Calculated properties

1. Σ5 (310)[001] symmetric tilt coincidence-site-lattice boundary in CsCl-type RuAl with W occupying the Al site, substitutional at the most compressed Al site, one solute per 0.84 nm²: DFT (r2SCAN) (remark: not checked against measurements) energy of the segregated solute minus that of the solute on a substitutional site in bulk RuAl 1.19 eV